DFT results

We ran DFT-PBEsol on AuAgCs$_{3}$I (C2/c) (remark: doubtful) and found that its m$_{e}$* is 0.77 mₑ.
When the (10$\bar{1}$0) Nb$_{2}$ZrBaO$_{8}$ surface (P$\bar{3}$m1) (5.1 Å film) is calculated with DFT-HSE06, the EA is 4.58 eV.
We ran PBEsol+DMFT on Pt$_{4}$Rh$_{3}$ (Fmmm) and found that its highest long-lived on-site d-electron moment in the paramagnetic (PM) phase is 0.256 μB, its highest instantaneous on-site magnetic moment of the d electrons is 1.314 μB and its mass enhancement m*/m is 1.150.
When the (11$\bar{2}$0) OsCrKO$_{6}$ surface (P312) (5.1 Å film) is calculated with DFT (LDA) (remark: not the ground state; doubtful: it includes the strain energy of another functional's geometry), the surface energy per unit area is 0.18 J/m^2.